Task: estimate the BEEF-vdW against the same mixture relaxed again result for FeCo₄Al (No. 12) (compare: mixture).
Answer: BEEF-vdW energy relative to the mixture of competing phases 85 meV/atom

Task: estimate the BEEF-vdW against the same mixture relaxed again result for Nb₂CS MAX phase (compare: mixture).
Answer: BEEF-vdW energy relative to the mixture of competing phases 18 meV/atom